Simulation summary

Task: estimate the r²SCAN molecular dynamics result for the recoil ejection of O from the surface of uncovered MgO(100) substrate (kick along the outward normal to the O atom, which has 5 O-Mg bonds to the surface and is outermost, 1.41 nm² cell at 0 K, one trajectory after a recoil of 11.16 eV).
Answer: atomic-sphere magnetic moment of the O at t = 49.08 fs 1.06 Bohr magnetons and atomic-sphere magnetic moment of the O at t = 60.08 fs 1.11 Bohr magnetons

Task: estimate the r²SCAN molecular dynamics result for the recoil ejection of O from the surface of α-cristobalite SiO₂(101) at a coverage of 4.9 F/nm² (kick 50° from the outward normal at a random open azimuth to the O atom, which has 2 O-Si bonds to the surface and lies 1.42 Å below the highest atom, 1.63 nm² cell at 0 K, one trajectory after a recoil of 14.05 eV).
Answer: atomic-sphere magnetic moment of the O at t = 136.83 fs 1.57 Bohr magnetons and atomic-sphere magnetic moment of the O at t = 163.83 fs 1.57 Bohr magnetons

Q: What does r²SCAN molecular dynamics give for the recoil ejection of O from the surface of initially bare TiN(100), then modified (N replaced by 2 O: 8.4 per nm²) (kick along the outward normal to the O atom, which has 2 O-Ti bonds to the surface and is outermost, 0.71 nm² cell at 0 K, one trajectory after a recoil of 11.01 eV)?
A: The atomic-sphere magnetic moment of the O at t = 4.76 fs is 0.00 Bohr magnetons, the atomic-sphere magnetic moment of the O at t = 10.06 fs is 0.00 Bohr magnetons, the atomic-sphere magnetic moment of the O at t = 15.39 fs is 0.01 Bohr magnetons, the atomic-sphere magnetic moment of the O at t = 23.5 fs is 0.95 Bohr magnetons, the atomic-sphere magnetic moment of the O at t = 33.53 fs is 1.05 Bohr magnetons and the atomic-sphere magnetic moment of the O at t = 43.43 fs is 1.15 Bohr magnetons.

Task: estimate the r²SCAN molecular dynamics result for the recoil ejection of O from the surface of W(110), with half a layer of O in threefold hollows (2×1) (kick along the outward normal to the O atom, which has 3 O-W bonds to the surface and is outermost, 1.13 nm² cell at 0 K, one trajectory after a recoil of 7.778 eV).
Answer: atomic-sphere magnetic moment of the O at t = 5.77 fs 0.00 Bohr magnetons, atomic-sphere magnetic moment of the O at t = 12.93 fs 0.00 Bohr magnetons, atomic-sphere magnetic moment of the O at t = 23.18 fs 1.08 Bohr magnetons, atomic-sphere magnetic moment of the O at t = 34.59 fs 1.26 Bohr magnetons and atomic-sphere magnetic moment of the O at t = 51.92 fs 1.39 Bohr magnetons

Q: What does r²SCAN molecular dynamics give for the recoil ejection of O from the surface of rearranged form of bare monoclinic HfO2(001) (kick 25° from the outward normal at a random open azimuth to the O atom, which has 2 O-Hf bonds to the surface and is outermost, 1.06 nm² cell at 0 K, one trajectory after a recoil of 10.83 eV)?
A: The atomic-sphere magnetic moment of the O at t = 5.72 fs is 0.00 Bohr magnetons, the atomic-sphere magnetic moment of the O at t = 11.59 fs is 0.00 Bohr magnetons, the atomic-sphere magnetic moment of the O at t = 20.64 fs is 0.95 Bohr magnetons, the atomic-sphere magnetic moment of the O at t = 31.98 fs is 1.12 Bohr magnetons, the atomic-sphere magnetic moment of the O at t = 45.75 fs is 1.29 Bohr magnetons and the atomic-sphere magnetic moment of the O at t = 64.02 fs is 1.39 Bohr magnetons.

Q: What does r²SCAN molecular dynamics give for the recoil ejection of O from the surface of bare amorphous InGaZnO4 (kick along the outward normal to the O atom, which has 1 O-In and 1 O-Ga bonds to the surface and is outermost, 1.16 nm² cell at 0 K, one trajectory after a recoil of 6.035 eV) (remark: a learned potential made the glass)?
A: The atomic-sphere magnetic moment of the O at t = 6.61 fs is 0.00 Bohr magnetons, the atomic-sphere magnetic moment of the O at t = 15.31 fs is 0.00 Bohr magnetons, the atomic-sphere magnetic moment of the O at t = 27.83 fs is 1.27 Bohr magnetons, the atomic-sphere magnetic moment of the O at t = 44.16 fs is 1.41 Bohr magnetons and the atomic-sphere magnetic moment of the O at t = 62.16 fs is 1.49 Bohr magnetons.